{"formula": "amorphous In-Zn-O with In:Zn = 1:2", "case": "O vacancy with one H 2.4 Å away (charge 0; as H on metal; the missing O was bonded to 2 In and 1 Zn; the metals nearest to the vacant site are In at 1.8 Å, Zn at 1.8 Å, In at 2.4 Å, In at 3.1 Å and Zn at 3.7 Å)", "xc": "DFT-HSE06", "remark": "not checked against measurements; a learned potential made the glass", "energy relative to the mean of the two neighbouring charge states (positive if this form is never stable) [eV]": 0.95}
{"formula": "amorphous In-Ga-Zn oxide (In:Ga:Zn = 2:3:1)", "case": "O vacancy (charge +1; the missing O was bonded to 1 In, 1 Ga and 2 Zn; nearest metals Zn at 1.9 Å, Zn at 1.9 Å, Ga at 2.0 Å, In at 2.4 Å and In at 3.3 Å)", "xc": "DFT-HSE06", "remark": "not checked against measurements; a learned potential made the glass; the structure isn't a minimum in HSE06", "energy relative to the mean of the two neighbouring charge states (positive if this form is never stable) [eV]": 0.95}
{"formula": "amorphous multicomponent oxide with In, Ga and Zn cations in a mole ratio of 2:1:1", "case": "O vacancy holding one H (charge 0; as H on metal; the missing O was bonded to 1 In, 1 Ga and 1 Zn; nearest metals Zn at 2.0 Å, Ga at 2.2 Å, In at 2.2 Å, Ga at 3.0 Å and Zn at 3.5 Å)", "xc": "DFT-HSE06", "remark": "not checked against measurements; a learned potential made the glass; the structure isn't a minimum in HSE06; a separate and much higher structure than the next lower charge's; it may ionize in a larger cell", "energy relative to the mean of the two neighbouring charge states (positive if this form is never stable) [eV]": 2.59}
{"formula": "amorphous In-Ga-Zn oxide (In:Ga:Zn = 1:4:1)", "case": "O vacancy holding one H (charge 0; as H on metal; the missing O was bonded to 2 Ga and 1 Zn; nearest metals Ga at 1.8 Å, Ga at 1.9 Å, Zn at 2.1 Å, Zn at 3.5 Å and In at 3.7 Å)", "xc": "DFT-HSE06", "remark": "not checked against measurements; a learned potential made the glass; it may ionize in a larger cell", "energy relative to the mean of the two neighbouring charge states (positive if this form is never stable) [eV]": 0.29}
{"formula": "amorphous In-Ga-O with In:Ga = 1:2", "case": "O vacancy with one H 3.7 Å away (charge 0; as H on metal; the missing O was bonded to 3 Ga; the metals nearest to the vacant site are Ga at 1.8 Å, Ga at 1.9 Å, In at 2.7 Å, Ga at 2.9 Å and Ga at 3.8 Å)", "xc": "DFT-HSE06", "remark": "not checked against measurements; a learned potential made the glass; a separate and much higher structure than the next lower charge's", "energy relative to the mean of the two neighbouring charge states (positive if this form is never stable) [eV]": 2.21}